Simulation summary

At the EAM (force field) level, Ti2MoWAg6Al6 [Fmmm, orthorhombic] (+2.4% uniaxial deformation along [010]) shows an energy relative to the unstrained cell of 1.241 meV/atom and a uniaxial stress, positive in tension of 0.938 GPa.
According to MACE-MPA-0 (machine-learned potential), SrCu2O2 [I4_1/amd, tetragonal] (-2% (100) biaxial strain) has an energy relative to the unstrained cell of 6.409 meV/atom and a mean in-plane stress, positive in tension of -3.542 GPa.
According to PET-OMat-S+D3(BJ) (machine-learned potential), Ca3YNP2 [Immm, orthorhombic] (+1.5% uniaxial deformation along [001]) has an energy relative to the unstrained cell of 1.990 meV/atom and a uniaxial stress, positive in tension of 1.961 GPa.
According to r2SCAN+rVV10, h-BN [P6_3/mmc, hexagonal] (-3% (0001) biaxial strain) has an energy relative to the unstrained cell of 61.59 meV/atom and a mean in-plane stress, positive in tension of -39.54 GPa.
According to HSE06, Fe6InSb [P4/mmm] (+1.2% biaxial strain in the (001) plane) (remark: doubtful) has an energy relative to the unstrained cell of 1.548 meV/atom and a mean in-plane stress, positive in tension of 1.243 GPa.
According to SevenNet-0 (machine-learned potential), RhNiAgIn3 [Amm2, orthorhombic] (-1% (001) biaxial strain) has an energy relative to the unstrained cell of 1.357 meV/atom and a mean in-plane stress, positive in tension of -1.239 GPa.
According to PET-OMAD-S (machine-learned potential), Ti2RuSi2 [P4/mbm, tetragonal] (under uniaxial strain of -2.4% in the [100] direction, other dimensions fixed) has an energy relative to the unstrained cell of 6.999 meV/atom and a uniaxial stress, positive in tension of -6.608 GPa.
According to PET-MAD-S 1.6 (machine-learned potential), GaAlPAs [P3m1, trigonal] (+3% (0001) biaxial strain) has an energy relative to the unstrained cell of 20.14 meV/atom and a mean in-plane stress, positive in tension of 4.737 GPa.
At the PET-MAD-S 1.6+D3(BJ) (machine-learned potential) level, Anh-B (Mg14Si5O24) (+1% (001) biaxial strain) shows an energy relative to the unstrained cell of 2.069 meV/atom and a mean in-plane stress, positive in tension of 3.394 GPa.
At the LDA level, MgTiFe4 [F-43m, cubic] (-0.5% uniaxial deformation along [111]) shows an energy relative to the unstrained cell of 0.257 meV/atom and a uniaxial stress, positive in tension of -1.443 GPa.
At the SevenNet-0 (machine-learned potential) level, Cu6MoO8 [Pm-3, cubic] (under uniaxial strain of -3.6% in the [110] direction, other dimensions fixed) shows an energy relative to the unstrained cell of 6.786 meV/atom and a uniaxial stress, positive in tension of -5.320 GPa.
According to SevenNet-l3i5 (machine-learned potential), MnP-type MoAs (+6.75% [001]/[010] shear strain) has an energy relative to the unstrained cell of 9.391 meV/atom and a shear stress of 2.671 GPa.
According to LAK, Ca2SnO4 [Pbam, orthorhombic] (-1.5% (010) biaxial strain) has an energy relative to the unstrained cell of 5.168 meV/atom and a mean in-plane stress, positive in tension of -3.703 GPa.
At the MACE-MPA-0 (machine-learned potential) level, CoGe2 [Cmce, orthorhombic] (+1.5% (100) biaxial strain) shows an energy relative to the unstrained cell of 4.723 meV/atom and a mean in-plane stress, positive in tension of 3.346 GPa.
At the PBEsol level, Al4Se4TeS [Pmm2, orthorhombic] (-1.5% (100) biaxial strain) shows an energy relative to the unstrained cell of 2.520 meV/atom and a mean in-plane stress, positive in tension of -0.942 GPa.
At the PET-OMat-S (machine-learned potential) level, Ta2Nb2SiC2 [R3m] (+2.4% biaxial strain in the (0001) plane) shows an energy relative to the unstrained cell of 12.28 meV/atom and a mean in-plane stress, positive in tension of 5.651 GPa.
According to r2SCAN, CaInF6 [Fm-3m, cubic] (+3% (001) biaxial strain) (remark: doubtful) has an energy relative to the unstrained cell of 12.56 meV/atom.
According to r2SCAN, Cu2O [Imma, orthorhombic] (+0.5% (010) biaxial strain) has an energy relative to the unstrained cell of 0.017 meV/atom and a mean in-plane stress, positive in tension of 0.294 GPa.
At the MACE-MPA-0 (machine-learned potential) level, CdSnAsSb [Cc, monoclinic] (+2% uniaxial deformation along [001]) shows an energy relative to the unstrained cell of 1.383 meV/atom and a uniaxial stress, positive in tension of 0.690 GPa.
At the SevenNet-0 (machine-learned potential) level, MgScAlTe4 [I-4, tetragonal] (+1% uniaxial deformation along [110]) shows an energy relative to the unstrained cell of 0.341 meV/atom and a uniaxial stress, positive in tension of 0.307 GPa.
According to PET-OMat-S (machine-learned potential), AgCu2O4 [Imma, orthorhombic] (-0.5% (010) biaxial strain) has an energy relative to the unstrained cell of 0.293 meV/atom and a mean in-plane stress, positive in tension of -0.676 GPa.
According to PBEsol, InAl3P3Sb [Pmm2, orthorhombic] (+2% uniaxial deformation along [001]) has an energy relative to the unstrained cell of 1.948 meV/atom and a uniaxial stress, positive in tension of 1.361 GPa.
At the PET-OMat-S (machine-learned potential) level, Ba6Re2N6O [R-3, rhombohedral] (-0.8% (0001) biaxial strain) shows an energy relative to the unstrained cell of 1.123 meV/atom and a mean in-plane stress, positive in tension of -1.012 GPa.
At the MACE-MPA-0+D3(BJ) (machine-learned potential) level, 2H-WS2 [P6_3/mmc, hexagonal] (+3.6% [1-100]/[0001] shear strain) shows an energy relative to the unstrained cell of 1.160 meV/atom and a shear stress of 0.588 GPa.
At the MEAM (force field) level, D024 TiPt3 [P6_3/mmc, hexagonal] (+1% (10-10) biaxial strain) shows an energy relative to the unstrained cell of 3.369 meV/atom and a mean in-plane stress, positive in tension of 3.457 GPa.
According to PET-OMAD-S (machine-learned potential), HfPd4Al3 [R-3m] (-1% biaxial strain in the (0001) plane) has an energy relative to the unstrained cell of 1.729 meV/atom and a mean in-plane stress, positive in tension of -1.830 GPa.
At the r2SCAN level, In6AlSb7 [R3m, rhombohedral] (+1% uniaxial deformation along [0001]) shows an energy relative to the unstrained cell of 0.787 meV/atom and a uniaxial stress, positive in tension of 0.751 GPa.
At the MACE-MPA-0 (machine-learned potential) level, Ca3SiO [Pnma] (-1.5% uniaxial strain along [100]) shows an energy relative to the unstrained cell of 1.631 meV/atom and a uniaxial stress, positive in tension of -1.623 GPa.
According to PBEsol, Cu2HgSnSSe3 [Cm, monoclinic] (-0.5% uniaxial deformation along [001]) has an energy relative to the unstrained cell of 0.126 meV/atom and a uniaxial stress, positive in tension of -0.308 GPa.
At the PET-OMAD-S (machine-learned potential) level, CaLiGa3 [I-4m2] (-4.5% uniaxial strain along [100]) shows an energy relative to the unstrained cell of 6.988 meV/atom and a uniaxial stress, positive in tension of -2.305 GPa.
According to PET-OMat-S (machine-learned potential), Rb2MoWCl12 [R-3m, rhombohedral] (+1.5% (0001) biaxial strain) has an energy relative to the unstrained cell of 0.423 meV/atom and a mean in-plane stress, positive in tension of 0.135 GPa.
At the PET-OMAD-S (machine-learned potential) level, Mg4IrPtAl2 [P-6m2, hexagonal] (+2% (0001) biaxial strain, out-of-plane dimension fixed) shows an energy relative to the unstrained cell of 10.97 meV/atom and a mean in-plane stress, positive in tension of 4.750 GPa.